Computed values

rhombohedral CoNiSi₄ (space group R3̄m), neutral cobalt vacancy defect (Vac_Co), supercell size: 24 atoms, reference: pure elements / r2SCAN meta-GGA / formation energy E_f: 3.08 eV